Simulation summary

r2SCAN+rVV10 predicts that Bi4I3Br (Cm) has a net moment of 0.00 μB/atom.
r2SCAN meta-GGA predicts that InPbBi (No. 187) has a net moment of 0.00 μB/atom.
r2SCAN meta-GGA gives Li2PdSb (No. 216) a net moment of 0.00 μB/atom.
DFT (PBE) gives FeRuSi (No. 164) a net moment of 0.71 μB/atom.
r2SCAN meta-GGA gives Ca3La2Zn5Se4 (R-3m) a net moment of 0.00 μB/atom.
r2SCAN meta-GGA gives Sn2SbTe2 (No. 139) a net moment of 0.00 μB/atom.
r2SCAN meta-GGA gives LiHoIn2 (No. 63) (remark: 4f moments left out) a net moment of 0.00 μB/atom.
DFT (PBEsol) predicts that PbNb2CF2 (No. 164) has a net moment of 0.00 μB/atom.
r2SCAN+rVV10 predicts that KPb3SbTe5 (C2/m) has a net moment of 0.00 μB/atom.
r2SCAN+rVV10 gives YAl2AsSe6 (No. 1) a net moment of 0.00 μB/atom.
r2SCAN+rVV10 predicts that Ag2GeP2 (No. 122) has a net moment of 0.00 μB/atom.
DFT (PBEsol) predicts that SrCaP (No. 160) has a net moment of 0.00 μB/atom.